Simulation summary

According to r²SCAN with a full core hole, an O atom (neighbours Ga at 1.86 Å (which has 4 O), Zn at 1.99 Å (4 O), In at 2.14 Å (6 O); 2.71 Å from the defect) at an O vacancy (charge 0; the missing O was bonded to 3 In and 1 Zn; nearest metals In at 1.5 Å, In at 2.0 Å, In at 2.4 Å, Zn at 2.5 Å and Zn at 3.1 Å) in a-InGaZnO₄ (1 eV broadening, energy scale calibrated to ZnO's measured peak) (remark: such values missed their lab check; a learned potential made the glass) has an onset of the O K-edge absorption (where the cross-section reaches 0.25 Mb) of 531.56 eV, a centroid of the O K-edge absorption (over 528 to 548 eV) of 538.53 eV, a peak energy of the O K-edge absorption (1st of 2 peaks) of 534.4 eV and a peak energy of the O K-edge absorption (2nd of 2 peaks) of 538.2 eV.